Simulation summary

Compound	Symmetry	Method	Result
SrAlGe	P-6m2	r²SCAN	shortest Al–Ge distance 2.48 Å; shortest Sr–Al distance 3.44 Å
Ba3CaTi2O8	P-3m1	r²SCAN	shortest Ti–O distance 1.78 Å; shortest Ca–O distance 2.30 Å; shortest Ba–O distance 2.43 Å
Co2NiRh5	I4/mmm	r²SCAN	shortest Co–Rh distance 2.62 Å; shortest Ni–Rh distance 2.62 Å; shortest Rh–Rh distance 2.62 Å
C12H20BPSi	P21	r²SCAN+rVV10	shortest C–H distance 1.08 Å; shortest B–H distance 1.21 Å; shortest C–C distance 1.39 Å; shortest C–P distance 1.83 Å; shortest Si–C distance 1.86 Å
AlLa4Si	R3m	r²SCAN	shortest Al–Al distance 2.99 Å; shortest La–Si distance 3.02 Å; shortest La–Al distance 3.35 Å
AsGeNi5	P4/mmm	r²SCAN	shortest Ni–As distance 2.33 Å; shortest Ni–Ge distance 2.49 Å; shortest Ni–Ni distance 2.49 Å
BaMg3Sn2	C2/m	r²SCAN	shortest Mg–Sn distance 2.85 Å; shortest Ba–Sn distance 3.65 Å
Sr5Ca5Bi6	Amm2	r²SCAN+rVV10	shortest Ca–Bi distance 3.19 Å; shortest Sr–Bi distance 3.26 Å